{"compound": "Ga2 Mn1 O6 Pb1", "space_group": "P-6m2", "method": "PBE", "net magnetic moment μ [Bohr magnetons per atom]": 0.4}
{"compound": "Fe1 Ru1 V2", "space_group": "P4/mmm", "system": "+0.8% biaxial strain parallel to (100)", "method": "PBEsol", "net magnetic moment μ [Bohr magnetons per atom]": 0.3}
{"compound": "MnNi", "space_group": "Amm2", "system": "+3% uniaxial strain along [010], other dimensions held", "method": "LDA", "net magnetic moment μ [Bohr magnetons per atom]": 0.0}
{"compound": "Cr1 Li2 O4 V1", "space_group": "C2/m", "system": "+3% [001] uniaxial strain, lateral dimensions fixed", "method": "PBE", "net magnetic moment μ [Bohr magnetons per atom]": 0.0}
{"compound": "CuCrO2F2", "space_group": "P21/m", "method": "PBE+U", "net magnetic moment μ [Bohr magnetons per atom]": 0.2}
{"compound": "Ga1 Mn3", "space_group": "Pm-3n", "expt.": "Ga1 Mn3 (D022, I4/mmm): saturation moment per atom = 0.26 μB", "method": "r2SCAN+rVV10", "remark": "not the ground state; doubtful", "net magnetic moment μ [Bohr magnetons per atom]": 2.0}
{"compound": "In2 Lu1 Mn1 Ni4", "space_group": "R-3m", "system": "+0.8% biaxial strain parallel to (0001)", "method": "PBE", "net magnetic moment μ [Bohr magnetons per atom]": 0.5}
{"compound": "MnTiCl6", "system": "sheet, +2.4% biaxial strain in its plane", "method": "PBEsol", "net magnetic moment μ [Bohr magnetons per atom]": 0.6}
{"compound": "Mn1 P1 Te3", "space_group": "C2", "method": "r²SCAN", "net magnetic moment μ [Bohr magnetons per atom]": 0.0}
{"compound": "MnPb", "space_group": "P213", "method": "LDA", "remark": "not the ground state", "net magnetic moment μ [Bohr magnetons per atom]": 1.9}
{"compound": "Ca1 Co1 Cr3 O8", "space_group": "R-3m", "method": "r²SCAN", "net magnetic moment μ [Bohr magnetons per atom]": 0.5}
{"compound": "Bi2 Mn1 Se4", "system": "atomically thin sheet", "method": "LDA", "net magnetic moment μ [Bohr magnetons per atom]": 0.7}
{"compound": "O6 Os1 Sr2 Zr1", "space_group": "P4/mmm", "method": "rSCAN", "net magnetic moment μ [Bohr magnetons per atom]": 0.2}
{"compound": "B1 Co1 Ta1", "space_group": "Pmmn", "method": "PBE", "net magnetic moment μ [Bohr magnetons per atom]": 0.0}
{"compound": "Ag2 F9 Mn1 Tl3", "space_group": "Pmc21", "method": "r²SCAN", "net magnetic moment μ [Bohr magnetons per atom]": 0.2}
{"compound": "Cu1 Mn1 O2", "space_group": "C2/m", "method": "HSE06", "remark": "not the ground state", "net magnetic moment μ [Bohr magnetons per atom]": 1.0}
{"compound": "Co2 Pd1", "space_group": "Immm", "system": "-3% biaxial strain parallel to (001)", "method": "PBEsol", "net magnetic moment μ [Bohr magnetons per atom]": 1.3}
{"compound": "Fe1 O8 Si2 Zn3", "space_group": "P21/c", "method": "r²SCAN", "net magnetic moment μ [Bohr magnetons per atom]": 0.3}
{"compound": "C14 Laves phase TiFe2", "method": "RPBE", "remark": "doubtful", "net magnetic moment μ [Bohr magnetons per atom]": 0.8}
{"compound": "Cd1 Co1 Cu1 F6", "space_group": "P-31c", "method": "PBE+U", "net magnetic moment μ [Bohr magnetons per atom]": 0.4}
{"compound": "gamma-HMnO2", "system": "+1.5% shear, axes [100] and [010]", "method": "mBJ", "net magnetic moment μ [Bohr magnetons per atom]": 0.0}
{"compound": "C1 Ni1 O4 Sr1", "space_group": "Ccc2", "method": "r²SCAN", "net magnetic moment μ [Bohr magnetons per atom]": 0.0}
{"compound": "Fe3CoB4", "space_group": "Pm", "system": "-2.25% biaxial strain in the (001) plane", "method": "PBE", "net magnetic moment μ [Bohr magnetons per atom]": 0.4}
{"compound": "Cs1 F5 Ni1 Pt1", "space_group": "Imma", "method": "PBE+U", "net magnetic moment μ [Bohr magnetons per atom]": 0.0}
{"compound": "Hf1 Mn6 Sn6", "space_group": "P6/mmm", "system": "+0.75% uniaxial deformation along [0001]", "method": "PBEsol", "net magnetic moment μ [Bohr magnetons per atom]": 1.0}
{"compound": "Ag1 Cr1 O2", "space_group": "C2/m", "system": "-3% biaxial strain in (100), no Poisson relaxation", "method": "optB88-vdW", "net magnetic moment μ [Bohr magnetons per atom]": 0.0}
{"compound": "NaV3Fe2O8", "space_group": "R3m", "method": "r²SCAN", "net magnetic moment μ [Bohr magnetons per atom]": 0.4}
{"compound": "monoclinic Cr3Te4", "system": "magnetic moments reversed on every other (010) plane", "expt.": "Cr3Te4 (monoclinic, C2/m): saturation moment per atom = 0.986 μB", "method": "PBEsol", "net magnetic moment μ [Bohr magnetons per atom]": 0.0}
{"compound": "La1 O3 Ti1", "space_group": "P3m1", "system": "using the LaLuO3 cell parameters", "expt.": "unstrained La1 O3 Ti1 (phase not stated): saturation moment per atom = 0.0014 μB (4.2 K, weak ferromagnet)", "method": "PBEsol", "net magnetic moment μ [Bohr magnetons per atom]": 0.2}
{"compound": "Ge1 Mn1 S1 Se1", "space_group": "Pmn21", "method": "r2SCAN+rVV10", "net magnetic moment μ [Bohr magnetons per atom]": 1.2}
{"compound": "La1 Mn2 O6 Sc1", "space_group": "P-3m1", "system": "using the LuScMn2O6 cell parameters", "method": "LAK", "net magnetic moment μ [Bohr magnetons per atom]": 0.8}
{"compound": "HfCoSi", "space_group": "F-43m", "method": "PBEsol", "net magnetic moment μ [Bohr magnetons per atom]": 0.3}